DFT results

Crystal  Symmetry  System  Functional  Mean size of an atom's magnetic moment [μB]  Largest size of an atom's magnetic moment [μB]
Co  P6_3/mmc  randomly located carbon interstitial defects (C_i), 6.2 per 100 host sites, ferromagnetic initial configuration  PBEsol  1.38  1.75
Al3V  I4/mmm  randomly placed V atoms on Al sites, D022 structure, 6.2 per 100 lattice sites, or 8% of the Al sites, begun with parallel moments  PBEsol  0.00  0.15